Simulation summary

Compound; Space group; System; Functional; Remark; Result
tetragonal RbMoPO5Cl; P4/nmm; (100) facet, 9.7 Å thick layer; r2SCAN; -; specific surface energy 0.48 J/m2
monoclinic Hg7Se2Te5; Cm; -; HSE12; -; calculated ε(lowest unoccupied) − ε(highest occupied) 0.090 eV
hexagonal Zr6FeGa2; P-62m; Pb_Ga, site fraction 1/6; r2SCAN+SOC; -; electronic DOS in a window of about ±0.4 eV centered on the Fermi energy 0.995 states/eV per atom
monoclinic K2IrO4; C2/m; -; r2SCAN; -; shortest interatomic distance d_min 1.824 Å
tetragonal Hf2Ge; I4/mcm; Y_Hf, site fraction 1/16; r2SCAN; -; electronic DOS in a window of about ±0.4 eV centered on the Fermi energy 0.455 states/eV per atom
orthorhombic InGa3Al2P6; C222; Mg_Al, site fraction 1/4; r2SCAN; -; "a 5.559 Å; b-axis length 16.77 Å; cell parameter along the c axis 5.535 Å; mean dopant–neighbour distance over the 4 closest atoms 2.498 Å; atomic volume change ΔΩ/Ω0 1.416 %"
Pt2AgS3; P-3m1; -; HSE06; -; electron effective mass 0.24 m0
6H-perovskite Ba3CaRu2O9; -; Ca_Ba[0] (site 1 of 2), 30-atom supercell; r2SCAN; "not the ground state; doubtful: a missing or small moment may come from starting with too little spin, or none"; "M_tot per cell 8 μB; highest spin magnetic moment among all atomic sites 1.113 μB"
MoAl; Fd-3m; (110) surface, 8.7 Å film; PBEsol; -; workfunction 4.69 eV
monoclinic Pb2ZnO2Cl2; C2/m; -; LDA; doubtful: it includes the strain energy of another functional's geometry; ΔEf -1.45 eV/atom
CoNiAgAl3; I4/mmm; -; MACE-MPA-0 (machine-learned potential); -; "S-wave velocity of the polycrystalline material 2.841 km s⁻¹; Debye temperature derived from elastic moduli 400.8 K"
hexagonal Ti4InC2P; P-6m2; Sc_Ti (site 2 of 2), site fraction 1/16; r2SCAN; -; substitution energy 0.33 eV
monoclinic Zr3Ta2C5; C2/m; (100) facet, 4.7 Å thick layer; TM; doubtful: it includes the strain energy of another functional's geometry; specific surface energy 4.51 J/m2
chalcopyrite-type zinc tin diphosphide; -; Bi_P, site fraction 1/16; r2SCAN; -; substitution energy 1.28 eV
monoclinic Ba2CaUO6; P2_1/c; -; HSE06; -; calculated smallest valence-to-conduction band gap at the same k-point 4.229 eV
tetragonal TiV2N; P4/nmm; Zr_Ti, site fraction 1/8; r2SCAN; -; substitution energy 0.43 eV